* hexagonal gallium nitride, Si–vacancy complex (SiGa–VN), total magnetic moment 1 μB for q = +1 and 0 μB for q = 0: r²SCAN + one-dimensional multiphonon theory with HSE06 coupling (remark: a lower electronic state was found; the pair isn't bound at some charges; such values missed their lab check badly, and real capture can be far faster) direct non-radiative multiphonon capture cross-section for holes at 300 K, defect initially in charge state 0 6.6e-23 cm²
* single gas-phase pair of neutral Mn and Y atoms, lowest state found, E(AB) − E(A) − E(B): scalar-relativistic CCSD(T) (remark: not checked against measurements) interaction energy at a separation of 1.5 Å 8.834 eV, interaction energy at a separation of 2.2 Å 0.681 eV
* HfCl4(ads) on clean Co(0001), non-dissociative adsorption, θ = 1.19 nm⁻²: r²SCAN+rVV10 closest bonding distance of adsorbate Hf to surface Co 2.31 Å, closest bonding distance of adsorbate Cl to surface Co 2.51 Å, largest Δd(Hf-Cl) on adsorption 0.263 Å
* gaseous PtH2⁻, doublet, anion of: platinum dihydride: ωB97X-D3(BJ) harmonic frequency ω_1 (of 3 modes, lowest first) 633 cm^-1, harmonic frequency ω_2 (of 3 modes, lowest first) 1769 cm^-1, harmonic frequency ω_3 (of 3 modes, lowest first) 1991 cm^-1
* Ca2Pd3Sb4 (space group I4/mmm), r2SCAN structure: GGA-PBEsol G/A (ballistic) across (001) 0.156 ×10¹⁵ S/m², G/A (ballistic) across (100) 0.428 ×10¹⁵ S/m², G/A (ballistic) across (110) 0.468 ×10¹⁵ S/m², G/A (ballistic) across (101) 0.428 ×10¹⁵ S/m², G/A (ballistic) across (111) 0.467 ×10¹⁵ S/m²
* the aqueous reaction H2O + SiH2Br(SiH3) → HBr + SiH2(OH)(SiH3), undissociated molecules at 1 mol/L in pure water, no explicit solvent: LC-ωPBE-D3(BJ)/SMD//B3LYP-D4 (remark: checked against only a few measurements) Gibbs free energy change for the reaction at 25 °C 14.2 kJ/mol
* an isolated pair of neutral He and Al atoms, lowest electronic state found, positive if the Al end is positive: scalar-relativistic r²SCAN electric dipole moment at an internuclear distance of 0.6 Å -1.95 D, electric dipole moment at an internuclear distance of 0.7 Å -2.13 D, electric dipole moment at an internuclear distance of 0.8 Å -2.31 D, electric dipole moment at an internuclear distance of 0.9 Å -2.44 D, electric dipole moment at an internuclear distance of 1 Å -2.52 D, electric dipole moment at an internuclear distance of 1.1 Å -2.52 D
* the third intermediate in the aqueous cleavage of the Si-O bond of SiF3-OSO2OH (a cluster model of SiO2 in sulfuric acid) by F⁻, 3 further explicit waters, etchant at 1 mol/L, associative path; at this point: adduct: B3LYP-D4/C-PCM d(Si–O) for the bond to the leaving group 1.969 Å
* Sc/Ta co-substituted Pca2₁ HfO2 (Sc on 12.5% of cation sites, Ta on 12.5% of cation sites), zero pressure, single Hf24Sc4Ta4O64 SQS realization, uniform (no nucleation or domain walls) switching through the tetragonal phase: DFT-LDA (remark: the same calculation in r2SCAN+rVV10 missed its lab check; the tetragonal structure is distorted; real films switch at far lower fields) forward intrinsic coercive field (maximum-slope estimate from the switching path) 19.6 MV/cm, intrinsic coercive field for backward switching, from the steepest slope of the energy path 20.2 MV/cm
* aqueous [Ru(HCO3)(OH)(H2O)4]⁺, octahedral, doublet, ligand bound by 1 O, protonated at O; ligand, in any protonation state: carbonate: B3LYP-D4/C-PCM with no outer waters harmonic frequency of the highest-energy normal mode 3806 cm^-1
* baddeleyite-type hafnium oxide, O vacancy defect (VO), charge +1, spin 1/2, on the O site with 3 Hf at a mean 2.08 Å, about C1 symmetry, nucleus: Hf with 7 O at 2.04 to 2.24 Å, 6.25 Å from the atom with the most spin: HSE net unpaired spin inside the atomic Voronoi polyhedron 0.004 electrons, d-projected spin magnetization within the atom's PAW sphere 0.002 electrons
* amorphous In-Ga-Zn-O (In:Ga:Zn = 1:3:2), Ga atom (bonded to 4 O at 1.82 to 1.86 Å) (the higher in coupling of 2 such), quenched, defect-free, sample ID 2: HSE06 on r²SCAN geometries (remark: such values missed their lab check; a learned potential made the glass; the sign means little, as η is near 1) ⁷¹Ga NMR quadrupolar coupling parameter C_Q 13.9 MHz
* hexagonal SrHgSn (space group P63mc), relaxed using the r2SCAN functional: PBEsol + Boltzmann transport with a constant relaxation time (remark: the same calculation in r2SCAN missed its lab check on Hall coefficients for a constant mean free path) ordinary low-field Hall coefficient RH for B ∥ a at 295 K (negative for electrons) -21.5 ×10⁻¹⁰ m³/C, normal Hall coefficient at 295 K in a weak magnetic field parallel to c (negative for n-type conduction) -73.1 ×10⁻¹⁰ m³/C, ordinary Hall effect (OHE) coefficient averaged over orientations at 295 K (weak field, negative for electrons) -38.7 ×10⁻¹⁰ m³/C
* reaction HF* → F* + H* on Al-terminated θ-CuAl2(001) precovered with 10.9 F per nm², supercell area of 1.46 nm²: RPBE//rev-vdW-DF2 (remark: the layer has a lower arrangement that the search missed; the barrier may be too high, as the path starts above the reactants' lowest state; the surface itself rearranges; counts from the reactant's rearranged layer; the top may be too high, as its layer is in a higher form than the reactant's; the search may have missed a lower arrangement of the layer; may include a further rebuilding of the surface; the saddle is mainly another motion than the bond's breaking; the clean surface's value is doubtful) ΔEa,app (covered − clean), with gas-phase reference states 0.33 eV
* orthorhombic Cu3Al (space group Pmmn), V_Cu-V_Al divacancy, a < b setting: RPBE (remark: the same calculation in r2SCAN missed its lab check on diffusion in compounds; its lowest form is 2 × Cu vacancy plus Cu on Al's site; a lower path may exist) energy barrier for migration in the a direction, Em 0.81 eV, activation energy for diffusion along a (formation + migration), stoichiometric crystal at 300 °C 2.84 eV, a-direction migration barrier Em (reference: lowest metastable intermediate on the path) 0.70 eV, saddle-point energy relative to the unreconstructed defect, along a 0.72 eV, migration barrier along b 0.82 eV, b-axis diffusion activation energy, E_f + Em, stoichiometric crystal at 300 °C 2.85 eV
* gaseous GaF2Cl, name: chlorodifluorogallium: binary-encounter-Bethe (BEB) theory on Hartree-Fock orbitals with an ωB97M-V threshold (remark: not checked against measurements) electron-impact ionisation rate coefficient for Maxwellian electrons at kT = 2 eV 3.9e-17 m³/s, electron-impact ionisation rate coefficient for Maxwellian electrons at kT = 3 eV 5.2e-16 m³/s, electron-impact ionisation rate coefficient for Maxwellian electrons at kT = 5 eV 5e-15 m³/s, electron-impact ionisation rate coefficient for Maxwellian electrons at kT = 10 eV 3.5e-14 m³/s
* gaseous Mo(NtBu)(NMe2), name: (tert-butylimido)(dimethylamido)molybdenum: B2GP-PLYP-D3(BJ)//ωB97X-D3(BJ) (remark: not checked against measurements; a ground state's spin is unsure; spin-contaminated) adiabatic ionisation potential (AIP) 6.23 eV
* amorphous SiO2 with a surface OH density of 4.1 nm⁻², band of the O-H stretch of hydrogen-bonded OH bonded to Si (the higher in wavenumber of 2 such; one mode per cell) at the reacting site after the step O-H* + SiH3(NiPr2) → O-SiH3* + HNiPr2, 1.5 nm² surface cell: rev-vdW-DF2 (remark: such values missed their lab check in r2SCAN+rVV10; one small patch, and a learned potential made the glass; the product may have lower forms) harmonic vibrational wavenumber ν̃ 3429 cm^-1
* single gas-phase pair of neutral O and Ta atoms, lowest state found, E(AB) − E(A) − E(B): scalar-relativistic MP2 (remark: not checked against measurements) interaction energy at a separation of 0.5 Å 850.6 eV, interaction energy at a separation of 0.6 Å 462.6 eV, interaction energy at a separation of 0.7 Å 254.8 eV
* the gas-phase reaction InCl2(OMe) → InCl(OMe) + Cl: r²SCAN-D4//PBE0-D3(BJ) (remark: not checked against measurements) bond dissociation enthalpy at 298 K 351.9 kJ/mol
* antipolar Pbca Hf0.5Zr0.5O2 (100) slab in vacuum (12 cation layers), pristine surface, alternating planes of hafnium and zirconium, indexed using lattice parameters 10.0, 5.2 and 5.1 Å: r²SCAN+rVV10 (remark: not checked against measurements; the k-mesh can miss a band edge) EA (bulk band edge, mean of both faces) 3.31 eV
* SiO2 on Si0.75Ge0.25(001) strained to Si, Si atom (bonded to 1 O at 1.68 Å and 2 Si at 2.37 to 2.41 Å; 1.4 Å from the defect's centre; 0.6 Å into the Si0.75Ge0.25 from the interface) at an O vacancy (charge 0; 0.2 Å into the Si0.75Ge0.25 from the interface) in a stack: r²SCAN ΔSCF on HSE06 geometries (remark: atoms' shifts narrowly missed their lab check; one small model of the interface; the alloy is an ordered stand-in; the frozen core made Si's shifts 12% too large in test molecules) Si 2p binding energy shift with respect to the same atom without the defect -0.73 eV
* CpH adsorbed on Rh(211): rev-vdW-DF2 (remark: this method missed its lab check) ΔE_ads (negative for stable adsorption) -2.78 eV, E_form using CH4 gas and H2 gas as references 3.22 eV
* H-covered Ru(0001) (θ = 1 ML, fcc sites), O atom (in C4H10AlO; bonded to C and Al, and to Ru of the surface) of reacted AlMe2(OiPr) (split into C4H10AlO (on Ru) and CH4 (with H from the slab, with no bond to the surface)), 0.99 nm⁻² coverage: RPBE ΔSCF on r²SCAN+rVV10 geometries (remark: not checked against measurements; other products may be lower) core-level O 1s binding-energy shift (relative to O bonded to C and Al in gaseous AlMe2(OiPr), after adding the adsorbate-free surface's work function) -1.14 eV